DFT results

| Crystal | Space group | System | Functional | Result |
|---|---|---|---|---|
| Mg2CdHgTe2Se2 | P1, no. 1 | - | B3PW91 | calculated bandgap 2.16 eV |
| LaNi2Al3 | P6/mmm, no. 191 | neutral Al_Ni, 54-atom cell | PBEsol | density of states N(E) averaged over approximately E_F ± 0.4 eV 0.592 states/eV per atom |